{"formula": "CaBr2Cl2", "sg": "P-1, triclinic", "xc": "r²SCAN+D4", "hole mass (harmonic mean over directions) [m_e]": 1.743}
{"formula": "ZnCdHg2S4", "sg": "I-4, tetragonal", "xc": "TASK", "hole mass (harmonic mean over directions) [m_e]": 0.332}
{"formula": "TlInSeBr6", "sg": "I-4, tetragonal", "xc": "DFT (r2SCAN)", "remark": "doubtful: two programs disagree under PBEsol", "hole mass (harmonic mean over directions) [m_e]": 1.530}
{"formula": "KNaZn2P2", "sg": "P-3m1, trigonal", "xc": "DFT (LDA)", "hole mass (harmonic mean over directions) [m_e]": 0.204}
{"formula": "Hf2ZrSSe5", "sg": "Cm, monoclinic", "xc": "r²SCAN+D3(BJ)", "hole mass (harmonic mean over directions) [m_e]": 0.594, "highest zone-centre vibration of the computed cell [cm⁻¹]": 294.4, "energy of mixing from Zr3SSe5 and Hf3SSe5 in the P31m structure [meV/atom]": 0.388}
{"formula": "LuInW2O8", "sg": "P-3m1, trigonal", "xc": "DFT-PBEsol", "hole mass (harmonic mean over directions) [m_e]": 1.718, "shear modulus (Hill average) [GPa]": 13.87, "Young's modulus (Hill average) [GPa]": 36.88, "elastic constant C11 [GPa]": 77.13, "elastic constant C12 [GPa]": 40.37}
{"formula": "CdIn2SnO6", "sg": "R-3", "xc": "hybrid DFT (HSE06)", "remark": "doubtful", "hole mass (harmonic mean over directions) [m_e]": 1.640}
{"formula": "SrMgTi2N4", "sg": "P4mm, tetragonal", "xc": "DFT-PBEsol", "hole mass (harmonic mean over directions) [m_e]": 0.360}
{"formula": "CuSiSbS", "sg": "R3m, rhombohedral", "xc": "TASK", "hole mass (harmonic mean over directions) [m_e]": 0.329}
{"formula": "MgZn3O2S2", "sg": "Pmm2", "xc": "DFT-PBEsol", "remark": "doubtful", "hole mass (harmonic mean over directions) [m_e]": 0.583}
{"formula": "Cd3Zn2S3Se2", "sg": "R3m, rhombohedral", "xc": "r²SCAN+D3(BJ)-ATM", "hole mass (harmonic mean over directions) [m_e]": 0.327}
{"formula": "Ag2ScGaSe2Te2", "sg": "C2, monoclinic", "xc": "DFT-PBEsol", "hole mass (harmonic mean over directions) [m_e]": 0.561}
{"formula": "HgSnS", "sg": "Pmn21", "xc": "DFT-PBEsol", "remark": "doubtful: the gap is so narrow that the bands may be inverted", "hole mass (harmonic mean over directions) [m_e]": 0.246}
{"formula": "Pb2HgSn2S5", "sg": "R-3m, rhombohedral", "xc": "optB86b-vdW", "remark": "doubtful: the gap is so narrow that the bands may be inverted", "hole mass (harmonic mean over directions) [m_e]": 0.453}
{"formula": "Cs2PbSb2", "sg": "Ibam", "xc": "DFT (r2SCAN)", "hole mass (harmonic mean over directions) [m_e]": 0.897, "highest zone-centre vibration of the computed cell [cm⁻¹]": 147.7}
{"formula": "Ga2AlPSb2", "sg": "P3m1, trigonal", "xc": "mTASK", "hole mass (harmonic mean over directions) [m_e]": 0.153}
{"formula": "Cd3HgS3Se", "sg": "P3m1", "xc": "DFT (r2SCAN)", "hole mass (harmonic mean over directions) [m_e]": 0.277}
{"formula": "LiScSTe", "sg": "P3m1, trigonal", "xc": "DFT-PBEsol", "hole mass (harmonic mean over directions) [m_e]": 0.289, "shear modulus (Hill average) [GPa]": 12.70, "Young's modulus (Hill average) [GPa]": 34.89, "elastic constant C11 [GPa]": 87.46, "elastic constant C12 [GPa]": 30.67}
{"formula": "Lu2ZnTiO6", "sg": "R-3, rhombohedral", "xc": "DFT-PBEsol", "hole mass (harmonic mean over directions) [m_e]": 1.027, "shear modulus (Hill average) [GPa]": 58.65, "Young's modulus (Hill average) [GPa]": 153.4, "elastic constant C11 [GPa]": 272.6, "elastic constant C12 [GPa]": 149.4}
{"formula": "MgPb3Ga4O10", "sg": "P1, triclinic", "xc": "DFT-PBEsol", "remark": "doubtful", "hole mass (harmonic mean over directions) [m_e]": 2.184}
{"formula": "NbRhPb", "sg": "F-43m, cubic", "xc": "rSCAN", "remark": "doubtful", "hole mass (harmonic mean over directions) [m_e]": 0.446}
{"formula": "LiIrAs2O6", "sg": "R3, rhombohedral", "xc": "hybrid DFT (HSE06)", "remark": "doubtful: it relaxed to a cell whose proportions differ from the given one's by over 8%", "hole mass (harmonic mean over directions) [m_e]": 3.515, "shear modulus (Hill average) [GPa]": 22.75, "Young's modulus (Hill average) [GPa]": 56.20, "elastic constant C11 [GPa]": 200.8, "elastic constant C12 [GPa]": 80.79, "elastic constant C13 [GPa]": 2.56}
{"formula": "Sr4AlGa3O10", "sg": "Fmm2", "xc": "r²SCAN+rVV10", "remark": "doubtful", "hole mass (harmonic mean over directions) [m_e]": 1.454}
{"formula": "Cs3ClI2", "sg": "P-3m1", "xc": "AM05", "hole mass (harmonic mean over directions) [m_e]": 1.864}